1. BaAlP2O8 (P-3m1, #164), Va(P)^{×} defect, 36-site supercell: mBEEF (remark: doubtful: the average over energy may be far from the value at the Fermi level itself, and can even change the other way) N(E) within ~0.4 eV of E_F 0.492 states/eV per atom
2. TiNb3 (Fm-3m), neutral Nb vacancy (next to 4 Nb and 4 Ti), 32-atom cell: r2SCAN meta-GGA N(E) within ~0.4 eV of E_F 1.466 states/eV per atom
3. Hf4PdCu (Cmmm, #65), Zn(Cu) defect, 1 of 6 replaced: HSE06 hybrid DFT N(E) within ~0.4 eV of E_F 0.471 states/eV per atom
4. SrAuAs (P-6m2, #187), Hg(Au) defect (site 2 of 2), 1 of 12 replaced: optB86b-vdW N(E) within ~0.4 eV of E_F 0.181 states/eV per atom
5. V3Mo5N8 (P-6m2, #187), Ti(V) defect (site 1 of 2), with 16.7% titanium: DFT (PBEsol) N(E) within ~0.4 eV of E_F 0.466 states/eV per atom, near-E_F spin polarization -1.74 %, net magnetic moment of the simulation cell (spin only) 0.530 μB, largest on-site spin moment 0.223 μB
6. Ru3CoAl4 (P4/mmm, #123), Ni(Co) defect, 1 of 4 replaced: r2SCAN-L N(E) within ~0.4 eV of E_F 0.679 states/eV per atom
7. Ti5Ru2C3 (R-3m, #166): r2SCAN meta-GGA N(E) within ~0.4 eV of E_F 0.526 states/eV per atom
8. Al4N2PAs (P3m1, #156): HSE06 hybrid DFT N(E) within ~0.4 eV of E_F 0.024 states/eV per atom
9. RuNi3Al4 (Cmmm), Pt substituting for Ru, 1 in 4: r2SCAN meta-GGA N(E) within ~0.4 eV of E_F 0.445 states/eV per atom
10. RhSn2 (I4/mcm, #140), Nb(Rh) defect, 1 of 8 replaced: WC N(E) within ~0.4 eV of E_F 0.428 states/eV per atom
11. L12 TaCo3 (Pm-3m, #221), Ga(Ta) defect, 1 of 8 replaced: mBEEF N(E) within ~0.4 eV of E_F 0.735 states/eV per atom
12. LaRu2SiAs (I4mm, #107), Va(As)^{×} defect, 25-site supercell: HSE06 hybrid DFT N(E) within ~0.4 eV of E_F 0.413 states/eV per atom
13. Ti3S5Te (P3m1, #156), Va(Ti)^{×} defect (site 3 of 3), 36-site supercell: rVV10 N(E) within ~0.4 eV of E_F 0.335 states/eV per atom
14. Sc10Ga3Bi3 (P-62m, #189): SOGGA N(E) within ~0.4 eV of E_F 0.818 states/eV per atom
15. Au3Ag2Zn2 (C2/m): DFT (PBEsol) N(E) within ~0.4 eV of E_F 0.252 states/eV per atom
16. Pd8Zn3 (C2/m, #12): DFT (PBEsol) N(E) within ~0.4 eV of E_F 0.783 states/eV per atom
17. permingeatite (Cu3SbSe4), Pd(Sb) defect, 1 of 4 replaced: TM N(E) within ~0.4 eV of E_F 0.439 states/eV per atom
18. NiV2Se6 (C2/m, #12), Hf(V) defect, 1 of 6 replaced: rVV10 N(E) within ~0.4 eV of E_F 0.419 states/eV per atom
19. MgCu2O4 (Imma, #74): DFT (PBEsol) N(E) within ~0.4 eV of E_F 0.749 states/eV per atom, near-E_F spin polarization -3.46 %, largest on-site spin moment 0.076 μB
20. AlB2-type YbB2: OFR2 N(E) within ~0.4 eV of E_F 0.345 states/eV per atom
21. ZrSi2 (P2_1/m, #11): r2SCAN meta-GGA N(E) within ~0.4 eV of E_F 0.268 states/eV per atom, arithmetic mean of the Voigt and Reuss shear moduli 99.25 GPa, E_Hill 237.2 GPa, Poisson's ratio from the Hill-averaged bulk and shear moduli 0.195, aggregate compressional wave velocity V_P 7.332 km s⁻¹, aggregate shear-wave velocity V_S 4.514 km s⁻¹; vs measured: ZrSi2 (Cmcm): Poisson's ratio = 0.22; ZrSi2 (orthorhombic, Cmcm): Young's modulus = 234.8 GPa
22. Ti2CuAl3 (P3m1, #156): r2SCAN-L N(E) within ~0.4 eV of E_F 0.704 states/eV per atom
23. Cu3BiTe4 (Fmm2, #42): SCAN+rVV10 N(E) within ~0.4 eV of E_F 0.490 states/eV per atom
24. ScIr2In (Fm-3m), neutral In vacancy, 32-atom cell: r2SCAN+SOC (remark: doubtful: the average over energy may be far from the value at the Fermi level itself, and can even change the other way) N(E) within ~0.4 eV of E_F 0.285 states/eV per atom